First-principles data

compound	space group	functional	3p-projected electron count per Al site in the occupied bands	normalized first moment of the occupied Al 3p projected density of states about E$_{F}$ [eV]
ordered Cr$_{3}$Ga$_{0.5}$Al$_{0.5}$	Pm-3	DFT-r2SCAN	2.6	-3.35